TaMo5 [P2/m], +2% uniaxial strain along [100]
functional: r²SCAN
lowest zone-center optical phonon frequency (negative if imaginary): 159.0 cm^-1

Sc2B3N5 [Imm2]
functional: MACE-MPA-0 (machine-learned potential)
lowest zone-center optical phonon frequency (negative if imaginary): 160.1 cm^-1

LaGe5 [Immm]
functional: PET-OMat-S (machine-learned potential)
lowest zone-center optical phonon frequency (negative if imaginary): 58.83 cm^-1

YNiHgSn2 [I-4m2]
functional: SevenNet-l3i5 (machine-learned potential)
lowest zone-center optical phonon frequency (negative if imaginary): -49.74 cm^-1